DFT results

formula  symmetry  functional  net μ_spin (SOC) [μB per formula unit]
Pt4Ni3Ti2  C2/m  r²SCAN  1.21